Simulation summary

formula  symmetry  system  theory  strain-induced change in total energy [meV atom⁻¹]  mean in-plane normal stress in the tension-positive convention [GPa]
In2AlAs3  Cc  +2% biaxial strain in the (010) plane, other dimensions held  PET-OMAD-S (machine-learned potential)  8.589  2.502
TlTi5S8  C2/m  +2.4% biaxial strain in the (001) plane  r²SCAN  5.894  2.305